Crystal, Space group, System, Functional, Result
Li2CoP4O12, Pbcn, -, DFT-HSE06, "computed smallest direct band-gap energy Eg,dir 5.04 eV; density ρ 2.78 g cm⁻³; energy above the lowest-energy combination of other phases 16 meV per atom"
tungsten technetium carbide WTc3C2, P-6m2, -, DFT-r2SCAN, heat of formation -0.06 eV/atom
Pa2HfO7, R-3m, -, DFT-HSE06, computed band gap 4.59 eV
chalcopyrite-type LiPN2, -, temperature: 300, DFT-r2SCAN, lattice thermal conductivity along [001] at 300 K obtained by solving the BTE with r2SCAN force constants 47.15 W/m-K
niobium vanadium nitride Nb2VN3, P-6m2, -, DFT-r2SCAN, bulk modulus B 306 GPa
Zn2C, Pn-3m, -, r²SCAN+rVV10, volume per atom 14.5 Å^3/atom
copper zinc vanadium oxide CuZnV2O6, C2/m, -, r²SCAN+U, volume per atom 10.4 Å^3/atom
hP6-WB2, -, -, DFT-r2SCAN, heat of formation -0.37 eV/atom
RhZrTe4, P21/m, -, r²SCAN+rVV10, heat of formation -0.73 eV/atom
nickel gallium arsenide Ni3Ga2As, Pnma, "(031) facet, no spin", DFT-PBEsol, surface energy γ 1.43 J/m²
barium yttrium nitride Ba3YN3, Cmc2_1, -, r²SCAN+rVV10, volume per atom 22.8 Å^3/atom
barium tin technetium oxide Ba2SnTcO6, P4/mmm, -, r²SCANh, maximum magnetic moment on an individual atom 1.61 Bohr magnetons; magnetisation μ0M 0.00 T; magnetic energy difference ΔE = E_other − EFM (lowest-energy other order) -315 meV per magnetic atom